Simulation summary

LaMg4Pd (Pmma) by r2SCAN → elastic stiffness C44 25.5 GPa, elastic stiffness C55 29.9 GPa, elastic stiffness C66 41.4 GPa
monoclinic K3Ce(PO4)2 (P2_1/m) by r2SCAN+U → elastic stiffness C46 -0.7 GPa
Ba2Sr4Ca5 (C2/m) by r2SCAN → elastic stiffness C46 1.4 GPa
rhombohedral Sc8CS3 (R-3m) by r2SCAN → elastic stiffness C11 146 GPa, elastic stiffness C12 40.0 GPa, elastic stiffness C13 36.5 GPa, elastic stiffness C33 133 GPa, elastic stiffness C44 34.6 GPa, elastic stiffness C14 7.9 GPa